Computed values

| Crystal | System | Theory | Remark | Lower principal strain of the electrode to fit the film (positive if tensile) [%] | Higher principal strain of the electrode to fit the film (positive if tensile) [%] |
|---|---|---|---|---|---|
| FE Hf$_{0.5}$Zr$_{0.5}$O$_2$(001) (Pca2_1) between (001)-oriented tungsten plates with no voltage across them | thickness 8 cation planes, chemically ordered alloy, bcc-W strained in plane to the ferroelectric, atomically sharp interfaces, monodomain, polarization with respect to the cubic fluorite phase | r2SCAN+rVV10 | not checked against measurements | 1.0 | 5.2 |
| short-circuited W(110)/ZrO$_2$(001)/W(110) capacitor with a monoclinic (P21/c) film | 8 cation planes thick, clamped to the polar phase's lattice, twofold axis a along the polar phase's long axis, bcc W strained to fit the film, abrupt single-domain model | r2SCAN+rVV10 | not checked against measurements | 0.8 | 2.6 |
| CoSi$_2$/Al$_{0.67}$Sc$_{0.33}$N/CoSi$_2$ stack in short circuit ((0001)-oriented wurtzite film, Si-terminated (111) electrodes) | 8 cation planes thick, ordered alloy with zigzag chains of the rarer cation, fluorite-type CoSi2 strained to fit the film, abrupt single-domain model | r2SCAN+rVV10 | not checked against measurements | -1.7 | -1.2 |
| TaN/o-Hf$_{0.5}$Zr$_{0.5}$O$_2$/TaN stack in short circuit ((001)-oriented Pca2_1 film, Ta-terminated (111) electrodes) | abrupt monodomain MFM stack, ordered alloy of 8 cation layers, rs-TaN strained to the ferroelectric's lattice, P with respect to cubic fluorite | r2SCAN+rVV10 | not checked against measurements | -2.6 | -2.4 |
| shorted metal-insulator-metal capacitor with TiN(001) electrodes and a wurtzite Al$_{0.67}$Sc$_{0.33}$N(0001) dielectric | 8 cation layers, ordered alloy whose minority cations form zigzag chains, rocksalt TiN pseudomorphic to the film, single ferroelectric domain, abrupt junctions | r2SCAN+rVV10 | not checked against measurements | -5.6 | -1.4 |
| (001)-oriented SrVO$_3$/P4mm-PbZr$_{0.5}$Ti$_{0.5}$O$_3$/SrVO$_3$ heterostructure with VO$_2$-terminated electrodes under short-circuit boundary conditions | 17 cation planes thick, ending in PbO, ordered alloy, cubic perovskite SrVO3 strained to fit the film, abrupt single-domain model | r2SCAN+rVV10 | not checked against measurements | 4.4 | 4.4 |
| RuO$_2$/AlN/RuO$_2$ stack in short circuit ((0001)-oriented wurtzite film, O-terminated (100) electrodes) | 8 cation layers, rutile RuO$_2$ strained to match the film, single-domain state | r2SCAN+rVV10 | not checked against measurements | -1.7 | 1.3 |
| polar tetragonal (P4mm) BaTiO$_3$(001) slab between the (001) faces of two short-circuited chromium electrodes | 17 cation-containing layers, BaO facing the electrodes, body-centred cubic Cr strained into registry with the film, atomically abrupt, monodomain | r2SCAN+rVV10 | not checked against measurements | -0.6 | -0.6 |
| a shorted capacitor of wurtzite AlN (0001) between W(110) electrodes | 6 cation planes thick, bcc W strained to fit the film, abrupt single-domain model | r2SCAN+rVV10 | not checked against measurements | -1.7 | 0.4 |
| (001)-oriented SrRuO$_3$/P4mm-BaTiO$_3$/SrRuO$_3$ heterostructure with SrO-terminated electrodes under short-circuit boundary conditions | ferroelectric thickness 17 cation layers, TiO$_2$ terminal planes, -1% strain along both in-plane axes, cubic perovskite SrRuO$_3$ contacts strained to match the film, ideally abrupt interfaces, one domain | r2SCAN+rVV10 | not checked against measurements | 0.2 | 0.2 |
| NiSi$_2$/GaN/NiSi$_2$ stack in short circuit ((0001)-oriented wurtzite film, Si-terminated (111) electrodes) | 8 cation monolayers, fluorite-structured NiSi$_2$ epitaxially strained to the film, atomically sharp interfaces, single domain | r2SCAN+rVV10 | not checked against measurements | -3.3 | -3.3 |
| ferroelectric Pca2_1 HfO$_2$(001) film sandwiched between Nb(110) electrodes under short-circuit conditions | 8 cation layers in the film, Nb (bcc, Im-3m) strained to the film's in-plane lattice, sharp-interface monodomain model, P defined with respect to cubic fluorite | r2SCAN+rVV10 | not checked against measurements | -4.5 | -2.7 |